Task: estimate the r2SCAN+SOC result for the (11-20) surface plane of Rh3Zn2Sb (P-3m1, trigonal) (d_slab = 4.3 Å) (remark: doubtful: it includes the strain energy of another functional's geometry).
Answer: surface energy 1.40 J/m2

Q: What does HSE03 give for the (0001) surface plane of TaCo3 (P63/mmc, hexagonal) (d_slab = 6.2 Å) (remark: doubtful: it includes the strain energy of another functional's geometry)?
A: The surface energy is 1.24 J/m2.

Q: What does DFT-PBEsol give for the (100) surface plane of Fe5Ir (Cmmm, orthorhombic) (d_slab = 8.1 Å)?
A: The surface energy is 2.75 J/m2.

Task: estimate the HSEsol result for the (100) surface plane of cesium monouranate (I4/mmm, tetragonal) (d_slab = 6.6 Å) (remark: doubtful: it includes the strain energy of another functional's geometry).
Answer: surface energy 0.51 J/m2

Task: estimate the PET-MAD-S 1.6 (machine-learned potential) result for the (110) surface of TiRuRhZn (P4mm) (8.6 Å film).
Answer: surface energy 2.23 J/m2

Q: What does PET-MAD-S 1.6 (machine-learned potential) give for the (100) surface plane of Cs2HfCl4Br2 (C2/m, monoclinic) (d_slab = 6.4 Å)?
A: The surface energy is 0.13 J/m2.

Q: What does PET-MAD-S 1.6 (machine-learned potential) give for the (001) surface plane of RaAg2SnSe4 (I222, orthorhombic) (d_slab = 8.5 Å)?
A: The surface energy is 0.30 J/m2.

Q: What does r2SCAN+D3(BJ) give for the (11-20) surface plane of Sc4GaC2Bi (P-6m2, hexagonal) (d_slab = 6.7 Å)?
A: The surface energy is 1.55 J/m2.

Task: estimate the N12 result for the (101) surface of AgSn (I4/m) (8.9 Å film) (remark: doubtful: it includes the strain energy of another functional's geometry).
Answer: surface energy 0.41 J/m2

Task: estimate the DFT (LDA) result for the (010) surface plane of Ti2AgAl3 (Cmmm, orthorhombic) (d_slab = 6.2 Å) (remark: doubtful: it includes the strain energy of another functional's geometry).
Answer: surface energy 2.14 J/m2

Task: estimate the DFT-PBEsol result for the (001) surface of WGe2 (Pnma) (17.1 Å film).
Answer: surface energy 2.63 J/m2

Q: What does rev-vdW-DF2 give for the (010) surface plane of Mg5VRh6 (Cmmm, orthorhombic) (d_slab = 19.4 Å) (remark: doubtful: it includes the strain energy of another functional's geometry)?
A: The surface energy is 1.61 J/m2.

Q: What does EAM (force field) give for the (110) surface plane of Ta4WMo (P4/mmm, tetragonal) (d_slab = 6.8 Å)?
A: The surface energy is 2.08 J/m2.

Task: estimate the DFT (r2SCAN) result for the (10-10) surface plane of RhAl2 (P-62m, hexagonal) (d_slab = 18.4 Å).
Answer: surface energy 1.86 J/m2

Q: What does EAM (force field) give for the (10-11) surface plane of MgZr2 (C2/m, monoclinic) (d_slab = 8.2 Å)?
A: The surface energy is 1.25 J/m2.

Task: estimate the hybrid DFT (HSE06) result for the (001) surface plane of HfIn2 (I41/amd, tetragonal) (d_slab = 20.1 Å) (remark: doubtful: it includes the strain energy of another functional's geometry).
Answer: surface energy 1.20 J/m2

Task: estimate the MACE-MPA-0 (machine-learned potential) result for the (110) surface of MnFe2CoNi2 (P4/mmm) (6.9 Å film).
Answer: surface energy 2.34 J/m2

Q: What does BEEF-vdW give for the (001) surface plane of scandium digermanide (Cmcm, orthorhombic) (d_slab = 5.7 Å) (remark: doubtful: it includes the strain energy of another functional's geometry)?
A: The surface energy is 1.19 J/m2.

Q: What does DFT-PBEsol give for the (10-11) surface of Ti6Ni7 (R-3m) (4.0 Å film)?
A: The surface energy is 2.55 J/m2.

Q: What does DFT (r2SCAN) give for the (11-20) surface plane of Y4PdCu2Zn (R-3m, rhombohedral) (d_slab = 9.8 Å)?
A: The surface energy is 1.15 J/m2.

Q: What does hybrid DFT (HSE06) give for the (100) surface plane of In2GaPSb2 (I-4m2, tetragonal) (d_slab = 8.7 Å) (remark: doubtful: it includes the strain energy of another functional's geometry)?
A: The surface energy is 0.48 J/m2.

Q: What does MACE-MPA-0 (machine-learned potential) give for the (110) surface plane of MoCoGa (F-43m, cubic) (d_slab = 11.8 Å)?
A: The surface energy is 2.00 J/m2.

Task: estimate the vdW-DF-cx result for the (001) surface plane of rock-salt indium(II) selenide (Fm-3m, cubic) (d_slab = 17.4 Å) (remark: doubtful: it includes the strain energy of another functional's geometry).
Answer: surface energy 0.40 J/m2

Task: estimate the PET-OMat-S (machine-learned potential) result for the (10-11) surface of Co2Sb3 (R-3c) (10.5 Å film).
Answer: surface energy 1.00 J/m2